With vdW-DF2, we obtain for OH on the TiN(111) surface with a full monolayer of O substituting for the next N layer (coverage 1.08 per nm², intact) (remark: an idealized termination; a bond of the surface opens) a min. d(O–Ti), adsorbate O to surface Ti of 1.82 Å.